Simulation summary

SnCuO2, sheet, +2.4% uniaxial strain in its plane, at right angles to a shortest lattice vector by MACE-MPA-0 (machine-learned potential) => ΔE vs. the undeformed cell 2.263 meV/atom, 2D uniaxial stress σ (positive in tension) 0.802 N/m
Zr3TiO6Se2 (Pm), under 3 GPa by PBE (remark: doubtful) => electron band mass 2.58 m0
MgZnBiI (P3m1) by SevenNet-0 (machine-learned potential) (remark: doubtful: it relaxed to a cell whose proportions differ from the given one's by over 8%) => bulk elastic modulus 28 GPa
LaCrTeO6 (P-31m) by SCAN (remark: doubtful: it includes the strain energy of another functional's geometry) => relative energy E_rel (reference: P-31c ordering) 279.8 meV/atom